First-principles data

crystal & symmetry & system & experimental value & method & remark & result \\
\hline
SnGeRhVTe6 & - & sheet, +1.2% biaxial strain in its plane & - & PBEsol+U & - & largest spin moment on one atom 2.138 μB \\
Ag2FeNi3O8 & R-3m & - & - & MACE-MPA-0 (machine-learned potential) & - & elastic constant C44 26.66 GPa \\
Hf2ZrSiO8 & I-4m2 & - & - & PBE0@PBE & - & theoretical band gap 6.74 eV \\
V2Ni & Fm-3m & at 3 GPa & - & MEAM (force field) & without LO-TO splitting & highest zone-center phonon 310 cm⁻¹ \\
GeSi & P3m1 & -0.5% uniaxial strain along [1-100] & - & LDA & - & energy relative to the unstrained cell 0.303 meV/atom; uniaxial stress, positive in tension -0.837 GPa \\
HfO6Pb2Ti & R3m & - & - & SevenNet-l3i5 (machine-learned potential) & without LO-TO splitting & highest zone-center phonon 780 cm⁻¹ \\
N3VZr2 & P-3m1 & - & - & WC & doubtful & density of states within about 0.2 eV of the Fermi level 0.504 states/eV per atom \\
Co3Fe2Pt3 & P4mm & +2.4% biaxial strain in the (001) plane & - & MACE-MPA-0 (machine-learned potential) & - & volume 13.4 Å³ per atom \\
AsIn4P2Sb & I-42m & - & - & r2SCAN & - & formation energy -0.31 eV per atom \\
Al7Ni3 & Im-3m & - & - & LDA & doubtful & density of states within about 0.4 eV of the Fermi level 0.248 states/eV per atom \\
O8TaTiV2 & Cm & -3% biaxial strain in the (001) plane, other dimensions held & - & PBEsol0 & - & theoretical band gap 0.00 eV \\
CsAuBr3 & I4/mmm & on the lattice of CsAuI3 & unstrained CsAuBr3 (distorted perovskite, I4/mmm): optical gap = 1.6 eV (optical reflectivity) & HSE06@PBE & - & theoretical band gap 2.15 eV \\
HfMoN2 & P-3m1 & - & - & MACE-MPA-0 (machine-learned potential) & - & shear modulus (Hill average) 116.0 GPa; Young's modulus (Hill average) 302.8 GPa; elastic constant C11 364.2 GPa; elastic constant C12 153.8 GPa; elastic constant C13 211.1 GPa; elastic constant C33 526.0 GPa \\
Zr4HfO10 & R-3m & -1% biaxial strain in the (0001) plane & - & PBEsol & - & theoretical band gap 3.37 eV \\
AuScO2 & P63/mmc & -1.5% biaxial strain in the (0001) plane & - & PBEsol & doubtful & mean distance to the nearest neighbour 2.054 Å; shortest distance from O to its first shell of neighbours 2.041 Å \\
Al4PAs2Sb & Pm & +0.8% uniaxial strain along [001] & - & HSE06 & - & theoretical smallest direct gap 1.427 eV \\